Formula  Space group  Method  Result
AgLiCl$_{2}$  P4/mmm, No. 123  r2SCAN  magnetic moment 0.00 μB per atom
BaPoF$_{6}$  R$\bar{3}$, No. 148  r2SCAN  volumetric mass density 6.20 g/cc; decomposition energy (negative if stable) 57 meV/atom; cohesive energy (E$_{coh}$) 4.24 eV atom⁻¹